Calculated properties

the lutetium scandium chloride LuScCl3 (No. 12) was studied in HSEsol, where its volume equals 27.2 Å³/atom.

the Cr-Tc-Al compound CrTcAl2 (No. 225) was studied in r²SCAN, where its volume equals 14.1 Å³/atom.